Calculated properties

FeSi-type chromium monogermanide, under 9 GPa; optB86b-vdW; density of states within about 0.2 eV of the Fermi level 1.024 states/eV per atom; spin polarisation near the Fermi level 16.91 %; largest spin moment on one atom 0.524 μB
Rh5Al3 (Cmmm), +1% biaxial strain in the (001) plane, other dimensions held; AM05; density of states within about 0.2 eV of the Fermi level 0.696 states/eV per atom